{"compound": "diffusion of the N vacancy along the Σ7 (321)[-111] symmetric tilt grain boundary in rock-salt TiN", "method": "RPBE", "remark": "not checked against measurements", "E_seg relative to the same defect in bulk TiN (negative = bound) [eV]": -0.30}